According to PBEsol, Li substituting for Mg in MgLaAu4Zn2 (R-3m) (1 in 4) has a density of states within about 0.4 eV of the Fermi level of 0.420 states/eV per atom.

According to WC, a neutral Y-site vacancy (next to 3 Sb and 3 Te) in As1 Sb2 Te3 Y6 (P1̄) (36-atom cell) has a density of states within about 0.4 eV of the Fermi level of 0.330 states/eV per atom.

At the r2SCAN level, a neutral Bi vacancy (site 1 of 4) in Ca4Ni3Bi8 (P-4m2) (30-atom cell) (remark: doubtful: the cells may differ in a second way, such as a distortion that only some of them made, so their differences needn't come from the stated change) shows a density of states within about 0.4 eV of the Fermi level of 0.547 states/eV per atom.

According to HSE03+SOC, a neutral Al interstitial in Al1 Ba3 O9 Sn2 (P3̄m1) (30-atom cell) has a density of states within about 0.4 eV of the Fermi level of 0.045 states/eV per atom.